Crystal; Case; Functional; Remark; Quadrupole coupling C_Q of ¹⁷O [MHz]; Field-gradient asymmetry η
a-InGaZnO4 (low density, 5.24 g/cc); "O atom (neighbours Ga at 1.88 Å (which has 4 O), In at 2.10 Å (6 O), Zn at 2.22 Å (5 O), In at 2.36 Å (5 O); 2.82 Å from the defect) at an O vacancy (charge +2; the missing O was bonded to 1 In, 1 Ga and 2 Zn; nearest metals In at 2.3 Å, Zn at 2.4 Å, Zn at 2.5 Å, Ga at 2.8 Å and Zn at 3.4 Å)"; HSE06 on r2SCAN geometries; "such values missed their lab check; a learned potential made the glass"; 2.73; 0.75